Simulation summary

| compound | system | functional | remark | E_max(proposed path) − E(gas-phase reactant) [eV] |
|---|---|---|---|---|
| reaction Ru(Me-amd)2(CO)2* → Ru(Me-amd)(CO)2* + Me-amd* on Al-terminated RuAl(100) precovered with 22.3 Ru per nm² | 1.61 nm² cell, Me-amd: N,N'-dimethylacetamidinate | rev-vdW-DF2 | this method missed its lab check on clean surfaces' barriers; the surface itself rearranges; the layer rearranges into a higher form than its reference, and a lower one may exist; the search may have missed a lower arrangement of the layer; no saddle, as the path falls straight to the products | -6.67 |